Calculated properties

Within r2SCAN+rVV10, Al2SeS (R3m) (at 4.5 GPa) is found to have a directionally averaged hole effective mass (harmonic mean) of 0.440 m_0.

Within DFT-PBEsol, ScGa3Al2As6 (No. 156) is found to have a directionally averaged hole effective mass (harmonic mean) of 0.257 m_0.

MgLaAlO4 (No. 107) was studied in SCAN, where its directionally averaged hole effective mass (harmonic mean) equals 2.033 m_0.

Within rev-vdW-DF2, Si2GeO6 (No. 5) (under biaxial strain of +1.6% in the (001) plane) (remark: doubtful) is found to have a directionally averaged hole effective mass (harmonic mean) of 3.234 m_0.

Within DFT-PBEsol, CsNa2CuTe2 (No. 99) is found to have a directionally averaged hole effective mass (harmonic mean) of 0.443 m_0.

Within optB88-vdW, ordered Sn0.75Si0.25O2 (No. 148) (under biaxial strain of -0.5% in the (0001) plane) is found to have a directionally averaged hole effective mass (harmonic mean) of 2.804 m_0, a ΔE vs. the undeformed cell of 0.794 meV/atom and a half-trace of the in-plane stress tensor (compression negative) of -2.436 GPa.

AuCuO (No. 67) was studied in DFT-PBE (remark: doubtful: the gap is so narrow that the bands may be inverted), where its directionally averaged hole effective mass (harmonic mean) equals 0.280 m_0.

Within PW91, KCu2NbSe4 (Ama2) (-2.4% biaxial strain in the (001) plane) (remark: doubtful) is found to have a directionally averaged hole effective mass (harmonic mean) of 0.997 m_0.